Simulation summary

At the r2SCAN meta-GGA level, rhombohedral Sb2Te3 [R-3m] (temperature: 600, doping: 20) shows a two-signed Seebeck coefficient at 600 K of 0 μV/K and a PF(best axis)/PF(polycrystal) for electron doping of 1.38.
At the r2SCAN meta-GGA level, BaSn₂As₂ [#166] (temperature: 600, doping: 20) shows a two-signed Seebeck coefficient at 600 K of 20 μV/K and a PF(best axis)/PF(polycrystal) for electron doping of 1.09.
According to Boltzmann transport in two models of scattering (r2SCAN's bands fitted to HSE06's, with spin-orbit coupling), Y2SiCl2 [P-3m1] has a two-signed Seebeck coefficient at 600 K of -189 μV/K.
According to r2SCAN meta-GGA, PdBr₂ [#58] (temperature: 600, doping: 21) has a two-signed Seebeck coefficient at 600 K of 0 μV/K.